Simulation summary

A sheet of SnZnTe2 (space group P63mc) (2 layers) was studied in optB86b-vdW (remark: doubtful), where its electron affinity equals 5.39 eV.
Within hybrid DFT (HSE06), cubic Ra2CaWO6 (1 1 0) (space group Fm-3m) (9.0 Å film) is found to have an electron affinity of 2.50 eV.
hexagonal Y2AsSb (11-20) (space group P6_3/mmc) (6.2 Å film) was studied in HSEsol (remark: doubtful: this k-mesh is coarse for a metal), where its electron affinity equals 3.79 eV.
rhombohedral CdZn2S2Se (11-20) (space group R3m) (7.9 Å film) was studied in MVS, where its electron affinity equals 3.41 eV.